Computed values

According to r2SCAN+rVV10, La4As3 (space group I-43d, No. 220) has a net magnetic moment μ of 0.00 μ_B/atom.
According to r²SCAN, Sb(SO4)F (space group Cc) has a net magnetic moment μ of 0.00 μ_B/atom.
According to r2SCAN+rVV10, La4Zn3Sb8 (space group P-42m) has a net magnetic moment μ of 0.00 μ_B/atom.
At the r2SCAN+rVV10 level, HfSn2S6 (space group P-31m, No. 162) shows a net magnetic moment μ of 0.00 μ_B/atom.
At the r²SCAN level, Ba2Ge2HF (space group R3m, No. 160) shows a net magnetic moment μ of 0.00 μ_B/atom.
At the r²SCAN level, Li2MgCl4 (space group Pna2_1, No. 33) shows a net magnetic moment μ of 0.00 μ_B/atom.
According to r²SCAN, Sc5Pt2 (space group Ibam, No. 72) has a net magnetic moment μ of 0.00 μ_B/atom.
At the GGA-PBEsol level, Y2GeSbS2 (space group P-4m2, No. 115) shows a net magnetic moment μ of 0.00 μ_B/atom.
At the r²SCAN level, NaCu3Sb5 (space group P6/mmm, No. 191) shows a net magnetic moment μ of 0.00 μ_B/atom.
At the r2SCAN+rVV10 level, wurtz-kesterite Cu2ZnSiS4 shows a net magnetic moment μ of 0.00 μ_B/atom.
At the HSE06+D3 level, CuTe2I (space group P1) shows a net magnetic moment μ of 0.00 μ_B/atom.
According to HSE06, defect chalcopyrite Hg2GeSe4 (space group I-4) has a net magnetic moment μ of 0.00 μ_B/atom.